According to DFT (PBE), Ti3Sn [Pm-3m] has a DOS near EF (about ±0.2 eV) of 1.427 states/eV per atom and an average Fermi velocity of 1.966 10⁵ m/s.

At the DFT (PBEsol) level, IrPtSi2 [Pmn21] (uniaxial ε_[100] = +1%, ε⊥ = 0) shows a DOS near EF (about ±0.2 eV) of 0.131 states/eV per atom.

At the rev-vdW-DF2 level, C3Si2 [Imma] (at a pressure of 3 GPa) (remark: doubtful: the k-mesh, or the interpolation on it, may be too coarse) shows a DOS near EF (about ±0.2 eV) of 0.238 states/eV per atom.

According to DFT (PBE), V2Nb4C3 [P-3m1] (remark: doubtful) has a DOS near EF (about ±0.2 eV) of 0.540 states/eV per atom.

According to rev-vdW-DF2, PtSTe [P-6m2] has a DOS near EF (about ±0.2 eV) of 0.596 states/eV per atom.

At the r2SCAN meta-GGA level, As2Cu4Sr [R-3m] (-2% isotropic strain within the (0001) plane) shows a DOS near EF (about ±0.2 eV) of 0.242 states/eV per atom, an energy relative to the unstrained structure of 9.602 meV atom⁻¹ and a mean in-plane stress σ∥ (positive = tensile) of -4.350 GPa.

At the r2SCAN meta-GGA level, PdSn4 [Ccce] shows a DOS near EF (about ±0.2 eV) of 0.325 states/eV per atom.

According to WC, IrRu3 [Pmm2] has a DOS near EF (about ±0.2 eV) of 0.817 states/eV per atom and an average Fermi velocity of 5.794 10⁵ m/s.

According to r2SCAN+SOC, K [Im-3m] has a DOS near EF (about ±0.2 eV) of 0.694 states/eV per atom and an average Fermi velocity of 9.136 10⁵ m/s.

According to DFT (PBEsol), TaMoCSi [R3m] has a DOS near EF (about ±0.2 eV) of 0.784 states/eV per atom and an average Fermi velocity of 3.873 10⁵ m/s.

According to MS2, rhombohedral Sb [R-3m] (remark: doubtful) has a DOS near EF (about ±0.2 eV) of 0.090 states/eV per atom.

According to DFT (PBEsol), Hf2Mo3N5 [I4/mmm] has a DOS near EF (about ±0.2 eV) of 0.463 states/eV per atom.

According to DFT (PBE), TaMoNi6 [P-6m2] (at 2.5 GPa) has a DOS near EF (about ±0.2 eV) of 0.677 states/eV per atom.

According to LAK, Hf2N5Nb2Si [Immm] has a DOS near EF (about ±0.2 eV) of 0.341 states/eV per atom.

According to r2SCAN meta-GGA, Ga2NP [P-3m1] (at 1.5 GPa) has a DOS near EF (about ±0.2 eV) of 0.257 states/eV per atom.

At the TPSS level, CGe3Si4 [Amm2] shows a DOS near EF (about ±0.2 eV) of 0.122 states/eV per atom.

At the DFT-LDA level, BiFIn2 [P4/nmm] (-0.8% isotropic strain within the (001) plane) shows a DOS near EF (about ±0.2 eV) of 0.259 states/eV per atom, an energy relative to the unstrained structure of 0.704 meV atom⁻¹ and a mean in-plane stress σ∥ (positive = tensile) of -0.632 GPa.

According to DFT (PBE), Hf2MoNb2N5 [I4mm] (on the lattice of Hf2ZrNb2N5) has a DOS near EF (about ±0.2 eV) of 0.429 states/eV per atom.

According to SCAN, ordered NiSe0.5Te0.5 [P-3m1] (remark: doubtful) has a DOS near EF (about ±0.2 eV) of 0.552 states/eV per atom.

At the PW91 level, C15 TaV2 shows a DOS near EF (about ±0.2 eV) of 1.353 states/eV per atom.

At the DFT (PBEsol) level, Zr4CoCu [I422] shows a DOS near EF (about ±0.2 eV) of 1.120 states/eV per atom.

At the DFT-LDA level, ordered CuIn0.5Al1.5 [Fmm2] shows a DOS near EF (about ±0.2 eV) of 0.346 states/eV per atom.

At the DFT-LDA level, ReS2Se2W [P-6m2] (+2.25% isotropic strain within the (0001) plane) shows a DOS near EF (about ±0.2 eV) of 0.622 states/eV per atom.

At the r2SCAN+D3(BJ)-ATM+SOC level, RuTl2 [I41/amd] shows a DOS near EF (about ±0.2 eV) of 0.574 states/eV per atom.

At the DFT-LDA level, CoNiSi [F-43m] shows a DOS near EF (about ±0.2 eV) of 1.551 states/eV per atom, an average Fermi velocity of 2.036 10⁵ m/s, a spin polarisation in the vicinity of the Fermi level of -57.71 % and a maximum site-projected spin moment of 0.896 μ_B.

According to PBE+D3(BJ), HfSeTe [P3m1] ([1-100] axis strained uniaxially by -1.5%) has a DOS near EF (about ±0.2 eV) of 0.235 states/eV per atom, an average Fermi velocity of 4.445 10⁵ m/s, an energy relative to the unstrained structure of 1.571 meV atom⁻¹ and a uniaxial normal stress (compression negative) of -1.187 GPa.

At the DFT (PBEsol) level, NiAs-type BiNi ([0001] axis strained uniaxially by +1%) shows a DOS near EF (about ±0.2 eV) of 0.637 states/eV per atom, an average Fermi velocity of 6.285 10⁵ m/s, an energy relative to the unstrained structure of 0.547 meV atom⁻¹ and a uniaxial normal stress (compression negative) of 0.878 GPa.

At the DFT (PBE) level, CuO2SV [P4/mmm] (at the lattice parameters of CdVO2S) shows a DOS near EF (about ±0.2 eV) of 0.309 states/eV per atom.

According to rev-vdW-DF2, Si5Ge4Sn [R3m] (-0.8% biaxial strain in the (0001) plane) has a DOS near EF (about ±0.2 eV) of 0.086 states/eV per atom.

At the DFT (PBEsol) level, Bi2S3Sb [P-3m1] shows a DOS near EF (about ±0.2 eV) of 0.503 states/eV per atom.

At the rSCAN level, NbO2SeSr [P4/mmm] shows a DOS near EF (about ±0.2 eV) of 0.295 states/eV per atom.

According to DFT (PBEsol), HfNb3Si3Ge [Pm] (+0.5% uniaxial strain along [010]) has a DOS near EF (about ±0.2 eV) of 0.554 states/eV per atom, an energy relative to the unstrained structure of 0.226 meV atom⁻¹ and a uniaxial normal stress (compression negative) of 0.830 GPa.